Compound	Symmetry	Functional	Result
rhombohedral DyH2Br	R-3m, no. 166	r2SCAN+rVV10	in-plane (ab) electron effective mass 0.73 m_e; m_e* along c 0.98 m_e
RhSb2O6	P42/mnm	r2SCAN meta-GGA	reflectivity (450 nm) 14 %; reflectivity (550 nm) 20 %; reflectivity (633 nm) 16 %; reflectivity (650 nm) 17 %